First-principles data

Within HSE06, matlockite-type strontium fluorobromide is found to have a computed bandgap energy of 6.47 eV.

Within r²SCAN, PbF3 (P1, No. 1) is found to have an atomic volume of 14.8 Å³ per atom.

tantalum borate (TaBO4) (I4_1/a, No. 88) was studied in HSE06, where its computed Eg^dir equals 4.90 eV.

Within r²SCAN, SrBr2 (Pbcn) is found to have a density of 3.60 g/cm^3, an energy relative to competing phases of 24 meV/atom and a cohesive energy per atom of 3.88 eV per atom. Experimentally, SrBr2 (P4/n) has a density of 4216 kg/m³ (297 K) and a cohesive energy of 3.83 eV per atom (heats of formation).